Q: What does r²SCAN+rVV10 with HSE06 band edges give for Sn_Te in SnTe in Pnma, orthorhombic?
A: The unpaired electron number in the q = 0 state is 0.00, the unpaired electron number in the q = -1 state is 1 and the unpaired electron number in the q = -2 state is 0.00.